Cs2TeCl4Br2 (space group I4/mmm) by PET-OMat-S+D3(BJ) (machine-learned potential) -> formation enthalpy -1.56 eV per atom
Y3GaAlSb5 (space group R3m) by DFT-r2SCAN -> formation enthalpy -0.51 eV per atom
trigonal Zn₂SrN₂ (space group P-3m1, no. 164) by RPA@r²SCAN -> formation enthalpy -0.43 eV per atom
K2ScSbTe4 (space group P2/m) by SevenNet-0+D3(BJ) (machine-learned potential) -> formation enthalpy -0.91 eV per atom
Mo4Rh3Pt (space group Cmm2) by DFT-r2SCAN -> formation enthalpy -0.25 eV per atom
CsGaPH (space group P3m1) by PET-OMat-S (machine-learned potential) -> formation enthalpy -0.34 eV per atom
tetragonal CuAg₂ (space group P4/nmm, no. 129) by DFT-HSE06 -> formation enthalpy 0.03 eV per atom
orthorhombic SnInAg (space group Ima2, no. 46) by AM05 (remark: doubtful: it includes the strain energy of another functional's geometry) -> formation enthalpy -0.04 eV per atom
CsKBe2Br6 (space group Cm) by DFT-PBEsol -> formation enthalpy -1.48 eV per atom
L12 SnNi₃ (space group Pm-3m, no. 221) by SevenNet-0 (machine-learned potential) -> formation enthalpy -0.20 eV per atom [observed: SnNi3 (MgCd3 type, P63/mmc): formation enthalpy -24.6 kcal/mol (298 K)]
monoclinic ordered ZrS₀.₅Se₀.₅Te (space group Pm, no. 6) by BEEF-vdW -> formation enthalpy -1.18 eV per atom
trigonal SnZrSe₂Te₂ (space group P3m1, no. 156) by rVV10 -> formation enthalpy -0.61 eV per atom
cubic Cu₂Ge (space group Fm-3m, no. 225) by PET-OMat-S (machine-learned potential) -> formation enthalpy 0.13 eV per atom
cubic tricalcium silicate (space group P-43m, no. 215) by DFT (LDA) -> formation enthalpy -3.37 eV per atom [observed: Ca3SiO5 (phase not stated): formation enthalpy -688.1 kcal/mol (single crystal, 298 K)]
Co2Ni2Ga3Hg (space group Fmmm) by r²SCAN+rVV10 (remark: doubtful: it includes the strain energy of another functional's geometry) -> formation enthalpy -0.06 eV per atom
NaIF (space group I4/mmm) by PET-MAD-S 1.6 (machine-learned potential) -> formation enthalpy -1.81 eV per atom
tetragonal lanthanum fluoride sulfide (space group P4/nmm, no. 129) by RPA@r²SCAN -> formation enthalpy -3.38 eV per atom
monoclinic InAgSO₅ (space group C2/c, no. 15) by DFT-r2SCAN -> formation enthalpy -1.33 eV per atom
orthorhombic ZrTa₂AsP₂ (space group Amm2, no. 38) by PET-MAD-S 1.6 (machine-learned potential) -> formation enthalpy -1.05 eV per atom
monoclinic CaAs₂ (space group P2₁/m, no. 11) by MACE-MPA-0 (machine-learned potential) -> formation enthalpy -0.73 eV per atom
tetragonal PtIrGe₄ (space group P4/mmm, no. 123) by MS0 -> formation enthalpy -0.40 eV per atom
cubic RuNb₂Ta (space group F-43m, no. 216) by optB88-vdW (remark: doubtful: it includes the strain energy of another functional's geometry) -> formation enthalpy -0.23 eV per atom
tetragonal Zn₂Ba₂PSbF₂ (space group P4mm, no. 99) by TM -> formation enthalpy -1.89 eV per atom
monoclinic ordered AuAlSe₁.₅S₀.₅ (space group Pm, no. 6) by PET-MAD-S 1.6+D3(BJ) (machine-learned potential) -> formation enthalpy -0.69 eV per atom
YHfNi4Ga2 (space group P-6m2) by DFT-PBEsol -> formation enthalpy -0.59 eV per atom
rhombohedral Ga₇P₂N₂Sb₃ (space group R3m, no. 160) by DFT-r2SCAN -> formation enthalpy -0.04 eV per atom
monoclinic Hg₃S₂Se (space group C2/c, no. 15) by r²SCAN+rVV10 -> formation enthalpy -0.25 eV per atom
tetragonal Rh₄RuFeTi₆ (space group I4/mmm, no. 139) by DFT-HSE06 -> formation enthalpy -0.76 eV per atom
cubic aluminium vanadate (space group F-43m, no. 216) by r²SCAN-L -> formation enthalpy -2.76 eV per atom
trigonal ordered ZrS₀.₅SeTe₀.₅ (space group P3m1, no. 156) by rVV10 -> formation enthalpy -1.29 eV per atom
rhombohedral SnSrSe₂ (space group R-3m, no. 166) by DFT-r2SCAN -> formation enthalpy -1.34 eV per atom
CdPbAs2 (space group P-4m2) by DFT-HSE06 (remark: doubtful: it includes the strain energy of another functional's geometry) -> formation enthalpy -0.04 eV per atom